amorphous In-Ga-Zn oxide (In:Ga:Zn = 3:1:2), O atom (bonded to 2 In and 1 Ga; 1.66 Å from the defect) at interstitial H (charge -1; as a hydroxyl; nearest metals Ga at 2.3 Å, Zn at 2.6 Å, In at 2.7 Å, Ga at 2.8 Å and In at 2.8 Å)
functional: r²SCAN
remark: not checked against measurements; a learned potential made the glass; it may ionize in a larger cell; metals trap two of the electrons, and in HSE06 such forms are almost never as stable as charge +1; without the cell's charged background, about 0.2 eV higher per unit of positive charge; with the core hole its sign may differ
initial-state O 1s binding energy relative to the average for oxygen in the defect-free film: 0.06 eV
initial-state O 1s core-level binding energy shift relative to the same atom in the defect-free structure: 0.35 eV

cubic W (space group #229), randomly placed Cu atoms on W sites, defect-to-lattice-site ratio 12.0:100
functional: r²SCAN on PBEsol geometries
approximate relative contribution of tungsten to the PDOS at E_F: 91 %
approximate relative contribution of copper to the PDOS at E_F: 9 %

pristine copper (111) substrate, surface Cu atom (bonded to 9 Cu, and to Ge of the adsorbate; level with the adsorbate-free surface's top heavy atom) beside the adsorbed product of the step GeH4 → GeH3* + H*, coverage = 1.14/nm2
functional: RPBE ΔSCF on r²SCAN+rVV10 geometries
remark: its lab check passed, but had no case like this; the product may have lower forms
binding energy of the Cu 2p3/2 photoemission line (zero at the Fermi level, calibrated using one measured line): 932.89 eV
Cu 2p3/2 BE shift from the substrate signal: 0.08 eV

amorphous indium gallium zinc oxide with an atomic ratio of In:Ga:Zn = 2:1:3, Ga atom (bonded to 4 O; 2.71 Å from the defect) at interstitial H (charge -1; as H on metal; nearest metals In at 1.9 Å, In at 2.5 Å, In at 2.5 Å, Zn at 2.5 Å and Ga at 2.7 Å)
functional: r²SCAN
remark: not checked against measurements; a learned potential made the glass; usually not the lowest form at this charge; without the cell's charged background, about 0.2 eV higher per unit of positive charge; with the core hole its sign may differ
initial-state Ga 1s binding energy relative to the average for gallium in the defect-free film: 0.18 eV
initial-state Ga 1s core-level binding energy shift relative to the same atom in the defect-free structure: -0.11 eV

cubic TaN (space group #225), free-standing 0.47 nm thick (110) film, 3 atomic layers thick, [1-10] transport direction, T = 300 K
functional: r²SCAN
remark: not checked against measurements; magnetic here, unlike the bulk, perhaps spuriously; functionals differ widely on its moments; another spin state competes
conductance per unit width in the ballistic limit: 7.08 G₀/nm
area-normalized ballistic conductance: 1.17 ×10¹⁵ S/m²
ratio of ballistic conductance per cross-sectional area to that of the bulk: 0.713
conductivity relative to bulk at the same constant relaxation time: 0.504
majority-spin ballistic conductance fraction G_maj/(G_maj + G_min): 43 %

In3AlAs4 (space group P-43m), Cd on Al's site, an ordered alloy
functional: r²SCAN+rVV10 with HSE06 band edges
remark: this method missed its lab check
most positive stable charge state: 0.00 e
lowest stable charge state q: -1 e

m-ZrO₂, Ca substituting for Zr complexed with Cl substituting for O (Ca_Zr–Cl_O), charge 0, spin 1/2, on the O site with 3 Zr at a mean 2.09 Å, about C1 symmetry, nucleus: Zr with 6 O at 2.06 to 2.19 Å and 1 Cl at 2.48 Å, 4.42 Å from the atom with the most spin
functional: HSE
remark: this charge is never the stable one; the isotropic part lacks core polarization
anisotropic component (A∥ − A_iso)/2 of the ⁹¹Zr hyperfine tensor: -0.67 MHz

bare TiO₂ anatase (101) surface, surface Ti atom (bonded to 5 O, and to N of the adsorbate; 0.7 Å below the adsorbate-free surface's top heavy atom) beside the adsorbed product of the step Hf(NMe2)3* → Hf(NMe2)2* + NMe2* (earlier: Hf(NMe2)4 dissociates at its bond to NMe2), coverage = 0.86/nm2
functional: r²SCAN+rVV10
remark: the product may have lower forms
length of the shortest titanium–oxygen bond: 1.91 Å
largest bonded Ti–O distance: 2.09 Å
titanium–nitrogen bond distance to the adsorbate: 2.18 Å